## a-InGaZnO4 (low density, 5.53 g/cc), Ga atom (bonded to 4 O; 2.29 Å from the defect) at an O vacancy (charge +2; the missing O was bonded to 2 In and 1 Ga; nearest metals In at 2.2 Å, Ga at 2.3 Å, In at 2.4 Å, In at 3.3 Å and Ga at 3.6 Å)
LAK on r²SCAN geometries results
remark: such values missed their lab check; a learned potential made the glass
⁷¹Ga quadrupolar coupling constant C_Q: 24.0 MHz

## a-SiO2 with 4.1 surface OH sites per nm², band of the Si-O stretch of OH bonded to Si (mixed with the motion of the slab's own bonds; the lower in wavenumber of 2 such; 2 modes per cell) at the reacting site after the step O-H* + O-HfCl3* → (O)2HfCl2* + HCl (earlier: HfCl4 binds at O-H and loses Cl as HCl), 1.5 nm² surface cell
rev-vdW-DF2 results
remark: not checked against measurements; one small patch, and a learned potential made the glass; the product may have lower forms
infrared intensity per cell for polarization perpendicular to the surface: 12 km/mol